Simulation summary

With GGA-PBEsol, we obtain for the (010) surface of Fe9Ge (C2/m) (6.0 Å film) a net spin moment of 2.16 μ_B/atom.
Calculations on TiNi₆Ge₆ (P6/mmm) with GGA-PBEsol yield a net spin moment of 0.06 μ_B/atom.
Calculations on Li₂MgCoF₆ (R3) with HSE yield a net spin moment of 0.30 μ_B/atom.
Calculations on the (100) facet of CaMnFeSi₂ (I-4m2) (7.7 Å thick layer) with optB86b-vdW yield a net spin moment of 0.76 μ_B/atom.
Calculations on the (110) surface of UTi2O6 (C2/m) (6.8 Å film) with r²SCAN yield a net spin moment of 0.22 μ_B/atom.
With GGA-PBEsol, we obtain for Fe₆SiSnGe (P-6) a net spin moment of 1.37 μ_B/atom.
With GGA-PBEsol, we obtain for the (010) surface of GdSi (Pnma) (3.8 Å film) a net spin moment of 3.51 μ_B/atom.
Calculations on the (110) facet of V₂WFe (Fm-3m) (10.4 Å thick layer) with GGA-PBEsol yield a net spin moment of 0.12 μ_B/atom.
Calculations on FeNi5 (P2/m) with GGA-PBEsol yield a net spin moment of 0.96 μ_B/atom.
Calculations on an isolated sheet of ZrVTe₄ (P2/m) (1L nanosheet) with r²SCAN+D3(BJ) yield a net spin moment of 0.26 μ_B/atom.
Calculations on Mn₈GaGe₃ (Amm2) with optPBE-vdW yield a net spin moment of 1.81 μ_B/atom.
Calculations on the (10-10) surface of Nb2RuCo3 (P63/mmc) (8.2 Å film) with HSE12 yield a net spin moment of 1.00 μ_B/atom.
With r²SCAN-L, we obtain for SrIrRhO₆ (P312) a net spin moment of 0.23 μ_B/atom.
Calculations on the (010) facet of NaNiO₂ (P2₁/c) (6.0 Å thick layer) with GGA-PBEsol yield a net spin moment of 0.25 μ_B/atom.
Calculations on BaLaNiRuO6 (I-4) with r²SCAN yield a net spin moment of 0.50 μ_B/atom.
With BEEF-vdW, we obtain for the (110) facet of Ir₂CoZn (P4mm) (7.6 Å thick layer) a net spin moment of 0.46 μ_B/atom.